First-principles data

At the DFT (r2SCAN) level, cadmium at the gallium position (CdGa) (site 2 of 3) in Ga3In5P5Sb3 (space group P1) (substituted fraction x = 1/6) (remark: doubtful) shows a substitution energy of 1.0 eV.